Simulation summary

## NbWAl₁₀ in P312, #149
BLYP results
density of electronic states g(E) within roughly 0.4 eV on either side of the Fermi level: 0.417 states/eV per atom

## ZrV₂WC₂ in Pmma, #51
HSE06 results
density of electronic states g(E) within roughly 0.4 eV on either side of the Fermi level: 0.336 states/eV per atom

## Y2BiTe in R-3m
PBEsol results
density of electronic states g(E) within roughly 0.4 eV on either side of the Fermi level: 0.425 states/eV per atom

## Ti₂Co₃Ir₂Pt in C2/m, #12
PBEsol results
density of electronic states g(E) within roughly 0.4 eV on either side of the Fermi level: 1.035 states/eV per atom
VRH shear modulus G: 158.1 GPa
Young's modulus (Voigt–Reuss–Hill average): 397.4 GPa
maximum zone-centre phonon frequency ω_max of the modelled cell: 296.1 1/cm
energy of mixing ΔE_mix (reference states: Ti₂Co₃Ir₃ and Ti₂Co₃Pt₃, both in space group R3̄m): -2.588 meV/atom
isotropic Poisson ratio (VRH): 0.257

## Sr2MgAu4In3 in C222, Li substituting for Au (site 1 of 3), 1 in 12
r2SCAN results
density of electronic states g(E) within roughly 0.4 eV on either side of the Fermi level: 0.483 states/eV per atom

## Cu₂NiAu₃Ag₃In₆ in R3, #146
r2SCAN results
remark: doubtful
density of electronic states g(E) within roughly 0.4 eV on either side of the Fermi level: 0.317 states/eV per atom

## Ti₂MnIr₂CoAl₂ in P4̄m2, #115, Zn at the Mn position, 1 in 4
HSE06 results
density of electronic states g(E) within roughly 0.4 eV on either side of the Fermi level: 0.189 states/eV per atom
spin polarisation in the vicinity of the Fermi level: 72.08 %
total magnetic moment per cell: 7 μ_B
maximum spin magnetic moment on a single atom: 4.044 μ_B

## Co₅Pt₂Pd in I4/mmm, #139, Au at the Co position (next to 6 Co, 2 Pd and 4 Pt), 1 in 20
r2SCAN results
density of electronic states g(E) within roughly 0.4 eV on either side of the Fermi level: 0.797 states/eV per atom
spin polarisation in the vicinity of the Fermi level: -67.24 %
maximum spin magnetic moment on a single atom: 2.174 μ_B

## YbRu₂Si₂ in I4/mmm, #139, neutral Yb vacancy defect, 25-atom cell
r2SCAN results
remark: doubtful: the average over energy may be far from the value at the Fermi level itself, and can even change the other way
density of electronic states g(E) within roughly 0.4 eV on either side of the Fermi level: 2.627 states/eV per atom

## LaRuGeSi₂ in I4mm, #107, Lu at the La position, 1 in 9
SOGGA results
density of electronic states g(E) within roughly 0.4 eV on either side of the Fermi level: 0.374 states/eV per atom

## In₄Ga₂P₃Sb₃ in P1, #1, neutral In vacancy defect (site 4 of 4), 36-atom cell
LDA results
density of electronic states g(E) within roughly 0.4 eV on either side of the Fermi level: 0.243 states/eV per atom

## IrPd₃Ge₂Si₂ in Pm, #6
r2SCAN results
density of electronic states g(E) within roughly 0.4 eV on either side of the Fermi level: 0.244 states/eV per atom

## YPt5As in P4/mmm
PBEsol results
density of electronic states g(E) within roughly 0.4 eV on either side of the Fermi level: 0.256 states/eV per atom

## Mg₃Rh₃Bi in R3̄m, #166, Ge at the Bi position, 1 in 4
PBEsol results
density of electronic states g(E) within roughly 0.4 eV on either side of the Fermi level: 0.373 states/eV per atom

## ThPt4Ge12 in Im-3
optB88-vdW results
density of electronic states g(E) within roughly 0.4 eV on either side of the Fermi level: 0.451 states/eV per atom

## CaNb₂Ru₃ in P4/mmm, #123, Ir at the Ru position (14-fold site), 1 in 12
AM05 results
density of electronic states g(E) within roughly 0.4 eV on either side of the Fermi level: 0.797 states/eV per atom

## Sc₃IrGa₃ in C2/m, #12, neutral Ga vacancy defect (next to 1 Ga, 1 Ir and 7 Sc), 42-atom cell
HSE06 results
density of electronic states g(E) within roughly 0.4 eV on either side of the Fermi level: 0.462 states/eV per atom

## Ti₂Ni₂Cu₂InAl in P4̄m2, #115, neutral Ti vacancy defect (8-fold site), 32-atom cell
r2SCAN results
density of electronic states g(E) within roughly 0.4 eV on either side of the Fermi level: 0.558 states/eV per atom

## RhCoCuAl₃ in C2, #5
HSE06 results
density of electronic states g(E) within roughly 0.4 eV on either side of the Fermi level: 0.328 states/eV per atom

## Mg₃Pd₄Sb in R3̄m, #166, Ga at the Sb position, 1 in 4
PBEsol results
density of electronic states g(E) within roughly 0.4 eV on either side of the Fermi level: 0.347 states/eV per atom

## Nb₂Mo₇W₅ in Pm, #6
optB88-vdW results
density of electronic states g(E) within roughly 0.4 eV on either side of the Fermi level: 0.523 states/eV per atom

## ThRuSi₃ in I4mm, #107, As at the Si position (4-fold site), 1 in 15
MS1 results
density of electronic states g(E) within roughly 0.4 eV on either side of the Fermi level: 0.377 states/eV per atom

## Zr3Nb3Pt2 in R32
SCAN results
density of electronic states g(E) within roughly 0.4 eV on either side of the Fermi level: 0.696 states/eV per atom

## Pt₅Ag₃ in C2/m, #12, Cu at the Ag position (site 1 of 2), 1 in 9
rev-vdW-DF2 results
density of electronic states g(E) within roughly 0.4 eV on either side of the Fermi level: 0.946 states/eV per atom

## Sr2YAg2 in P4/mbm
HSE06 results
density of electronic states g(E) within roughly 0.4 eV on either side of the Fermi level: 0.691 states/eV per atom

## Sr₂Ca₆IrPd in Fm3̄m, #225
WC results
density of electronic states g(E) within roughly 0.4 eV on either side of the Fermi level: 0.727 states/eV per atom

## Ca4HfNb3N8 in R-3m, O substituting for N (next to 3 Ca and 3 Nb), 6.25% O
r2SCAN results
density of electronic states g(E) within roughly 0.4 eV on either side of the Fermi level: 0.310 states/eV per atom

## SrAg₂Al₂ in Cmme, #67, Cd at the Al position (4-fold site), 1 in 12
r2SCAN results
density of electronic states g(E) within roughly 0.4 eV on either side of the Fermi level: 0.469 states/eV per atom

## Y₂Sc₆O in Fm3̄m, #225, Hf at the Y position, 1 in 8
r2SCAN results
density of electronic states g(E) within roughly 0.4 eV on either side of the Fermi level: 1.423 states/eV per atom

## Ru₂Ni₅Ge₂Si₂ in P3m1, #156, neutral Ru antisite on the Si site (11-fold site), 33-atom cell
AM05 results
density of electronic states g(E) within roughly 0.4 eV on either side of the Fermi level: 0.702 states/eV per atom

## RuCo2PtSi2 in P4mm
PBEsol results
density of electronic states g(E) within roughly 0.4 eV on either side of the Fermi level: 0.881 states/eV per atom
spin polarisation in the vicinity of the Fermi level: -11.33 %
maximum spin magnetic moment on a single atom: 0.596 μ_B

## VWCr₂ in P4/mmm, #123
PBEsol results
density of electronic states g(E) within roughly 0.4 eV on either side of the Fermi level: 0.608 states/eV per atom